Calculated properties

TiMoS3Se (space group No. 156), (0001) biaxial strain, ε = -0.75%
functional: rev-vdW-DF2
lattice parameter along the a axis: 3.249 Å
lattice parameter c: 24.67 Å
density ρ: 4.697 g/cm3
average distance from each atom to its closest neighbor: 2.435 Å
d_min(Mo–first shell): 2.415 Å
distance from Mo to its farthest first-shell neighbor: 2.538 Å

ordered Cd0.5Hg0.5Se (space group No. 115), (001) biaxial strain, ε = +1%
functional: PBE
lattice parameter along the a axis: 4.457 Å
lattice parameter c: 6.124 Å
density ρ: 6.428 g/cm3
average distance from each atom to its closest neighbor: 2.698 Å
d_min(Se–first shell): 2.692 Å
distance from Se to its farthest first-shell neighbor: 2.716 Å